Computed values

CH$_{3}$NCH on the silicon-terminated IrSi(011) surface, Miller index referred to axes b < a < c by rev-vdW-DF2 (remark: this method missed its lab check) -> ΔE$_{form}$ with CH$_{4}$, NH$_{3}$ and H$_{2}$ gases as the energy reference 1.47 eV